## hexagonal HfZr in P-6m2
DFT (r2SCAN) results
shear modulus of elasticity: 53 GPa
elastic modulus (E): 135 GPa

## tetragonal perovskite SrSnO3, (211) face
DFT (r2SCAN) results
surface energy γ: 1.4 J m⁻²